First-principles data

## LaIr3Zn2 intermetallic [P6/mmm]
BEEF-vdW results
formation energy per atom: -0.45 eV atom⁻¹

## NaMgAu2In2 intermetallic [P-3m1]
PET-MAD-S 1.6 (machine-learned potential) results
formation energy per atom: -0.39 eV atom⁻¹

## ScTiCu4Al2 intermetallic [P4/mmm]
DFT-HSE06 results
formation energy per atom: -0.39 eV atom⁻¹

## CsH2I [Pmmn]
mBEEF results
formation energy per atom: -0.94 eV atom⁻¹

## CuBSSe [Cc]
SevenNet-l3i5 (machine-learned potential) results
formation energy per atom: -0.24 eV atom⁻¹

## Ca2In intermetallic [I4/mmm]
DFT-HSE06 results
remark: doubtful: it includes the strain energy of another functional's geometry
formation energy per atom: -0.34 eV atom⁻¹

## osmium antimonide (OsSb4) [C2221]
PET-OMat-S (machine-learned potential) results
formation energy per atom: 0.05 eV atom⁻¹

## Ti2PtPdCu2Al2 [P-4m2]
WC results
remark: doubtful: it includes the strain energy of another functional's geometry
formation energy per atom: -0.64 eV atom⁻¹

## Ta3Ru intermetallic [Immm]
OFR2 results
remark: doubtful: it includes the strain energy of another functional's geometry
formation energy per atom: -0.24 eV atom⁻¹

## Hf2Zr2SeS4Te3 [Pm]
rVV10 results
formation energy per atom: -1.30 eV atom⁻¹

## Cd2N2Se3S3 [P1]
DFT-r2SCAN results
remark: doubtful: it includes the strain energy of another functional's geometry
formation energy per atom: 0.18 eV atom⁻¹

## lanthanum yttrium oxide (LaYO2) [R-3m]
SevenNet-0+D3(BJ) (machine-learned potential) results
formation energy per atom: -2.98 eV atom⁻¹